{"formula": "amorphous In-Ga-Zn oxide (In:Ga:Zn = 1:1:2)", "case": "O atom (of a hydroxyl; neighbours Zn at 1.93 Å (which has 4 O), Zn at 2.05 Å (5 O), Zn at 2.06 Å (4 O); H at 0.984 Å; 0.98 Å from the defect) at interstitial H (charge +1; as a hydroxyl; nearest metals Zn at 2.3 Å, Zn at 2.6 Å, Zn at 2.6 Å, In at 2.7 Å and In at 2.8 Å), 1 eV broadening, energy scale calibrated to ZnO's measured peak", "xc": "LAK with a full core hole on r2SCAN geometries", "remark": "not checked against measurements; a learned potential made the glass", "O K-edge peak absorption cross section (single peak) [Mb]": 1.31}
{"formula": "free pair of neutral calcium and thallium atoms", "case": "for the lowest-energy unrestricted determinant found", "xc": "scalar-relativistic r2SCAN", "S² expectation value at an internuclear distance of 0.3 Å": 0.75, "S² expectation value at an internuclear distance of 0.35 Å": 0.76, "S² expectation value at an internuclear distance of 0.4 Å": 0.76, "S² expectation value at an internuclear distance of 0.45 Å": 0.76, "S² expectation value at an internuclear distance of 0.5 Å": 3.76, "S² expectation value at an internuclear distance of 0.6 Å": 8.76}
{"formula": "an adlayer of C2H5 on Ru(10-11)", "case": "0.93 nm² cell", "xc": "optB88-vdW//rev-vdW-DF2", "average formation energy per adsorbate at a coverage of 7.6 nm⁻², relative to gas-phase CH4 and H2 [eV]": 1.10, "average formation energy per adsorbate at a coverage of 8.6 nm⁻², relative to gas-phase CH4 and H2 [eV]": 1.34, "average formation energy per adsorbate at a coverage of 9.7 nm⁻², relative to gas-phase CH4 and H2 [eV]": 1.61}
{"formula": "gas-phase electron–WF2(OH) collision process yielding the WF(OH)⁺ fragment ion, a neutral F atom and 2 free electrons", "xc": "ωB97M-V//ωB97X-D3(BJ)", "remark": "not checked against measurements; a ground state's spin is unsure", "thermochemical threshold at 0 K [eV]": 13.04}
{"formula": "gaseous MoO2(NMe2)2", "xc": "PBE0-D3(BJ)", "interatomic distance between the central molybdenum atom and the oxygen atom of the ligand [Å]": 1.690, "interatomic distance between the central molybdenum atom and the nitrogen atom of the ligand [Å]": 1.933, "IAO atomic charge at the Mo centre [e]": 1.66, "net Bader charge on the Mo center [e]": 2.54}
{"formula": "monoclinic As2Se3", "case": "Sb_As, Wyckoff 4e, CN = 3 (Se), ⟨d⟩ = 2.43 Å, μ = μ(pure element) for each species", "xc": "r2SCAN+rVV10 with HSE06 band edges", "remark": "not checked against measurements", "defect formation energy at mid-gap [eV]": -0.27, "stable charge state q at midgap EF [e]": 0.00}
{"formula": "amorphous SiO2 with 4.1 OH per 100 Å² of surface", "case": "reaction O-[C5H15N2Si]* + MoO2Cl2 → O-MoOCl2(O[C5H15N2Si])* at a full inhibitor layer of tris(dimethylamino)(methyl)silane (bound by SiMe(NMe2)3 + H* → SiC5H15N2* + C2H7N; 1.4 per nm²), cell footprint 1.45 nm²", "xc": "optB88-vdW//r2SCAN+rVV10", "remark": "not checked against measurements; a higher saddle may lie on the way; an unconfirmed saddle; one patch of a glass that a learned potential made; other bonds change too; the slab has a lower form", "energy of the transition state with respect to the separated reactants [eV]": -0.11, "energy barrier with respect to the adsorbed state [eV]": 0.61}
{"formula": "TiN(111) slab capped by a complete O plane in place of the next N plane, with one O–H bond per three capping O atoms", "case": "surface O atom (bonded to 3 Ti; 0.1 Å below the adsorbate-free surface's top heavy atom) beside reacted 1,3-dimethylimidazol-2-ylidene (turned into C5H9N2 (with H from the slab, with no bond to the surface)), θ = 1.08 nm⁻²", "xc": "PBEsol ΔSCF on r2SCAN+rVV10 geometries", "remark": "its lab check passed, but had no case like this; an idealized termination; other products may be lower; the hole is probably overscreened in this small cell", "O 1s XPS peak position on a Fermi-referenced binding-energy scale calibrated with one measured line [eV]": 530.20}